Ti2N (P42/mnm), S in an interstitial position, S on the N site with the host atom pushed off it, p(S2) = 1 bar, assuming no compound formation by r2SCAN+rVV10 on rescaled r2SCAN geometries (remark: not checked against measurements; the lowest interstitial has a host atom off its site, which may take a high barrier to reach; in the undisturbed crystal it would dissolve less, bind to vacancies more strongly and perhaps move faster; beyond the dilute limit, so only a formal value) => log10 of the equilibrium concentration of dissolved S in atoms per host atom at 100 °C 7.2, log10 of the equilibrium concentration of dissolved S in atoms per host atom at 400 °C 1.8, log10 of the equilibrium concentration of dissolved S in atoms per host atom at 800 °C -0.6
IrO2 (P42/mnm), S in an interstitial position, S on the O site with the host atom pushed off it, p(S2) = 1 bar, assuming no compound formation by r2SCAN (remark: not checked against measurements) => log10 of the equilibrium concentration of dissolved S in atoms per host atom at 100 °C -56.5, log10 of the equilibrium concentration of dissolved S in atoms per host atom at 400 °C -33.8, log10 of the equilibrium concentration of dissolved S in atoms per host atom at 800 °C -23.2